LiZnInF6 (space group P42nm) / r2SCAN meta-GGA / zinc 3d occupation number per atom 10 / centroid of the occupied Zn 3d PDOS (E_VBM = 0) -2.44 eV / indium 5s occupation number per atom 0.4 / centroid of the occupied In 5s PDOS (E_VBM = 0) -4.76 eV / indium 5p occupation number per atom 0.5 / centroid of the occupied In 5p PDOS (E_VBM = 0) -3.15 eV
Rb3MnBr5 (space group I4/mcm) / r²SCAN+U+rVV10 / effective mass of electrons 0.93 mₑ
indium(III) selenide (space group I4_1md) / r²SCAN+rVV10 / in-plane (ab) electron effective mass 0.23 mₑ / electron effective mass along the c axis 0.25 mₑ; vs measured: In2Se3 (phase not stated): electron mass 0.24 m_e
YPt2In7 (space group I4/mmm) / r2SCAN meta-GGA / bulk modulus K 85 GPa
Mg2Ir3PdSn4 (space group P-4m2) / r2SCAN meta-GGA / EFG tensor eigenvalue V_zz for Mg 1.75 ×10²¹ V/m² / EFG asymmetry (Mg) 0.04 / magnitude of C_Q(Mg) 8.40 MHz / highest nuclear quadrupole resonance frequency of magnesium 2.52 MHz / EFG tensor eigenvalue V_zz for Pd 9.68 ×10²¹ V/m² / EFG asymmetry (Pd) 0.00
Na2Pb3ZrS6 (space group C2/m) / r2SCAN meta-GGA / formation energy -1.2 eV/atom
LaIrPtP2 (space group P4/nmm) / r2SCAN meta-GGA / EFG tensor eigenvalue V_zz for La -2.87 ×10²¹ V/m² / EFG asymmetry (La) 0.00 / magnitude of C_Q(La) 14.3 MHz / highest nuclear quadrupole resonance frequency of lanthanum 3.06 MHz
Zr3Ni2IrAl3 (space group P-62m) / r2SCAN meta-GGA / bulk resistivity times mean free path along the axis where the product is largest 34.1 ×10⁻¹⁶ Ω m²
C13H17BrCl2N2OPtS (space group P-1) / r²SCAN+rVV10 shifted to the HSE06 gap / refractive index extrapolated to infinite wavelength 1.80 / high-frequency dielectric constant ε_∞ 3.25 / real part of the complex refractive index at 589 nm 1.84 / long-wavelength Δn 0.133 / double refraction for 589 nm light 0.150 / Abbe number 29
Rh2Pd13 (space group P-1) / r2SCAN meta-GGA / magnetization M 0.6 μB per atom
ScWMn4 (space group F-43m) / r2SCAN meta-GGA / average spin moment per Mn atom including induced moments 2.22 μB
Sc6HfIn (space group P4/mmm) / r2SCAN meta-GGA / unscreened plasma energy of the conduction electrons 2.19 eV / smallest principal Drude plasma energy ħω_p 1.96 eV / lowest bulk plasmon energy 13.52 eV / plasmonic figure of merit −ε′/ε″ at 633 nm 0.24 / solar absorptance α_s (opaque) 41 % / light transmittance τ_v of a 10 nm layer 32 %
Ca6IrZn2 (space group P2_1/c) / r2SCAN meta-GGA / plasma frequency 2.20 eV / RMS Fermi velocity 3.03 ×10⁵ m/s / ρ_0λ product 33.3 ×10⁻¹⁶ Ω m² / lowest plasma frequency ω_p 1.92 eV / highest plasma frequency ω_p in any direction 2.37 eV / product of resistivity and electron mean free path along the most favourable axis 29.0 ×10⁻¹⁶ Ω m²
YPd2Sn4 (space group Pnma) / r2SCAN meta-GGA / atomic volume 22 Å3/atom
GeV(BO3)2 (space group R-3) / r²SCAN+U / second-order elastic constant C11 421 GPa / second-order elastic constant C12 121 GPa / second-order elastic constant C13 99.9 GPa / second-order elastic constant C33 220 GPa / second-order elastic constant C44 89.7 GPa / second-order elastic constant C14 22.9 GPa
BaCaAu2Ga2 (space group P-3m1) / r2SCAN meta-GGA / bulk modulus K 57 GPa